| formula | case | functional | remark | result |
|---|---|---|---|---|
| amorphous HfO₂ with 6.7 OH/nm² | reaction O-H* + ZnEt2 → O-ZnEt* + C2H6 (ZnEt2 = diethylzinc) at a full inhibitor layer of (dimethylamino)trimethylsilane (bound by SiMe3(NMe2) + H* → SiC3H9* + C2H7N; 2.5 per nm²), less one molecule per cell,, in-plane cell area 1.19 nm² | rev-vdW-DF2//r²SCAN+rVV10 | not checked against measurements; one patch of a glass that a learned potential made | transition-state level, with the zero of energy at the separated reactants -0.41 eV; reaction barrier from the adsorbed state 0.31 eV; shift of the transition-state energy by the inhibitor, inhibited less uninhibited surface, each at its best site -0.23 eV; energy of the adsorbed products relative to the separated reactants -1.87 eV; overall energy change of reaction from isolated reactants to isolated products -1.57 eV |
| pristine W(110) | reaction Hf(NMe2)4 → C8H23HfN4* + H* (by C-H scission; Hf(NMe2)4 = tetrakis(dimethylamido)hafnium) at a full inhibitor layer of benzoic acid (bound by PhCOOH → C7H5O2* + ½ H2; 2.0 per nm²), in-plane cell area 1.48 nm² | r²SCAN+rVV10 | not checked against measurements | transition-state level, with the zero of energy at the separated reactants -0.02 eV; reaction barrier from the adsorbed state 0.89 eV; shift of the transition-state energy by the inhibitor, inhibited less uninhibited surface, each at its best site 3.60 eV; energy of the adsorbed products relative to the separated reactants -0.95 eV |